Calculated properties

* Zr2Se in P63/mmc: r2SCAN meta-GGA twice the first moment of the Eliashberg function α²F(ω) 105.3 meV², ω_log (r2SCAN, with any SOC correction) 15.9 meV